Calculated properties

r2SCAN+rVV10//rev-vdW-DF2 predicts that the dissociation of adsorbed MoO$_2$I$_2$ into adsorbed MoOI$_2$ and O on Si-precovered Mo(321) (5.4 Si atoms per nm²) (1.11 nm² of surface per periodic cell) (remark: the same calculation in rev-vdW-DF2 missed its lab check on clean surfaces' barriers; it may split as it lands) has a barrier height from the adsorbed reactant to the transition state of 0.40 eV. RPBE//rev-vdW-DF2 gives the reaction Ni(iPr-dad)2* → Ni(iPr-dad)* + iPr-dad* on Ni/Si-terminated NiSi(111) precovered with 1.3 N(CH3)2 per nm² (1.54 nm² cell, iPr-dad: 1,4-diisopropyl-1,4-diazabutadiene) (remark: the barrier may be too high, as the path starts above the reactants' lowest state; DFT didn't follow the whole path; the reactant is unbound in this method, so this means little) a barrier height from the adsorbed reactant to the transition state of 1.63 eV. r2SCAN+rVV10//rev-vdW-DF2 predicts that the reaction Ru(Me-amd)2(CO)2* → Ru(CH3NC(CH3)NCH2)(Me-amd)(CO)2* + H* on Ru(0001) precovered with 3.8 NH per nm² (1.59 nm² cell, Me-amd: N,N'-dimethylacetamidinate) (remark: the same calculation in rev-vdW-DF2 missed its lab check on clean surfaces' barriers) has a barrier height from the adsorbed reactant to the transition state of 0.52 eV and an apparent activation energy relative to the gas-phase reactant of -3.94 eV. RPBE//rev-vdW-DF2 gives the reaction Mo(HN(CH3)2)(N(CH3)2)3N* → Mo(N(CH3)2)3N* + HN(CH3)2* on Mo/N-terminated β-Mo2N(001) (remark: only an estimate, as no saddle converged) a barrier height from the adsorbed reactant to the transition state of 0.54 eV. rev-vdW-DF2 gives CH$_3$OH* → CH$_3$O* + H* on Al/Cu-terminated η2-CuAl(001) (axes b < c < a) (remark: this method missed its lab check) a barrier height from the adsorbed reactant to the transition state of 0.43 eV and an apparent activation energy relative to the gas-phase reactant of -0.55 eV. optB88-vdW//rev-vdW-DF2 gives the reaction Ir(hfac)(CO)2* → Ir(CO)2* + hfac* on Ir(211) precovered with 5.5 CH3 per nm² (1.82 nm² cell, hfac: hexafluoroacetylacetonate) (remark: the same calculation in rev-vdW-DF2 missed its lab check on clean surfaces' barriers) a barrier height from the adsorbed reactant to the transition state of 0.46 eV, an apparent activation energy relative to the gas-phase reactant of -2.25 eV and a ΔE$_a$,app (covered − clean), with gas-phase reference states of 1.62 eV. r2SCAN+rVV10//rev-vdW-DF2 predicts that MoO$_2$Br$_2$* dissociation to MoO$_2$Br* + Br* on the (110) face of Si-terminated Mo$_3$Si carrying 7.4 CH$_3$ per nm² (1.35 nm² of surface per periodic cell) (remark: the same calculation in rev-vdW-DF2 missed its lab check on clean surfaces' barriers; the surface itself rearranges; the layer rearranges into a higher form than its reference, and a lower one may exist; the layer has a lower arrangement that the search missed) has a barrier height from the adsorbed reactant to the transition state of 0.82 eV. RPBE//rev-vdW-DF2 predicts that the forward step Co(Me-amd)* → Co* + Me-amd* over Co(0001) (Me-amd: N,N'-dimethylacetamidinate) (remark: the saddle has no imaginary mode on a rigid slab) has a barrier height from the adsorbed reactant to the transition state of 0.17 eV.